DFT results

At the r²SCAN+rVV10 level, P (Cmce, #64) (black-phosphorus-type structure, axes a < c < b, in tension along [100], other stresses relaxed) (remark: past the first instability in r2SCAN+rVV10) shows an interatomic distance for the most elongated P–P neighbor pair under 22.5% tensile strain of 2.421 Å, an interatomic distance for the most elongated P–P neighbor pair under 25% tensile strain of 2.432 Å, an interatomic distance for the most elongated P–P neighbor pair under 27.5% tensile strain of 2.448 Å and an interatomic distance for the most elongated P–P neighbor pair under 30% tensile strain of 2.462 Å.